DFT results

alpha-quartz SiO2 (P3221), vacancy of O next to a vacancy of Si, charge -1, spin 1/2, about C1 symmetry, nucleus: Si with 4 O at 1.59 to 1.65 Å, 1.59 Å from the atom with the most spin; DD-PBE0 on HSE06 geometries; net spin on the atom (in its Voronoi cell): 0.002 electrons
isolated neutral P–Zr atom pair, vs. E$_{cm}$, classical scattering on the repulsive part of V(r), lowest state found; scalar-relativistic r2SCAN (remark: not checked against measurements); momentum-transfer cross section (at 100 eV): 3.89 Å²; momentum-transfer cross section (at 300 eV): 2.34 Å²; momentum-transfer cross section (at 1000 eV): 1.12 Å²; momentum-transfer cross section (at 3000 eV): 0.535 Å²
one W atom on free-standing monolayer 1H-MoS2 with two S vacancies, one in each face and as close as they can be, at 2% biaxial tension; HSE06+rVV10 on r2SCAN+rVV10 geometries (remark: not checked against measurements); barrier to pass through the sheet from where it lands: 2.03 eV
amorphous InGaZnO4 of low density (4.75 g/cm³), O atom (bonded to 1 In and 2 Ga; 3.86 Å from the defect) at an O vacancy holding two H (charge +2; as one H on metal and a hydroxyl; the missing O was bonded to 2 In, 1 Ga and 1 Zn; nearest metals Ga at 1.9 Å, In at 2.2 Å, In at 2.6 Å, Zn at 2.6 Å and Zn at 3.5 Å); r2SCAN meta-GGA (remark: not checked against measurements; a learned potential made the glass; without the cell's charged background, about 0.2 eV higher per unit of positive charge; with the core hole its sign may differ); initial-state O 1s binding-energy shift (relative to its element's mean in the defect-free film): -0.33 eV; initial-state O 1s binding-energy shift (relative to the same atom without the defect): 0.20 eV
As1 Ga1 (F-43m), coherent twin interface on the (111) plane, rotation twin, +2% biaxial in-plane strain (tension positive); PBEsol on r2SCAN geometries; step in an electron's potential energy across the fault (going towards the cation face): 0.006 eV
cleavage by HF$_{2}$⁻ in water of the Si–N bond of a corner SiH-NH unit in the silicon nitride cage cluster Si$_{4}$(NH)$_{6}$ with its remaining corners capped by H, 3 additional explicit H₂O, etchant at 1 mol L⁻¹, associative reaction path; ωB97M-V/SMD//B3LYP-D4 (remark: this method missed its lab check; the change with temperature is unreliable; ωB97M-V's Si-N barriers are far below those from measured etch rates); Gibbs energy barrier at 80 °C (largest rise from the reactants or any minimum reached first): 43.8 kJ/mol; log10 of the Eyring rate per bond in s⁻¹ (80 °C, 1 mol/L of etchant): 6.4
gas-phase ion-pair formation e⁻ + HNEtMe → CH3NHCHCH3⁺ + H⁻ + e⁻, parent molecule: ethylmethylamine; PBE0-D3(BJ)//ωB97X-D3(BJ) (remark: not checked against measurements); thermochemical threshold energy at 0 K: 8.46 eV
gaseous In(NEtMe)2, name: bis(ethylmethylamido)indium; binary-encounter-Bethe (BEB) theory on Hartree-Fock orbitals with an ωB97M-V threshold (remark: not checked against measurements; its ionization threshold is unsure); peak total electron-impact ionization cross section: 25.0 Å²; electron energy at the peak of the ionization cross section: 76 eV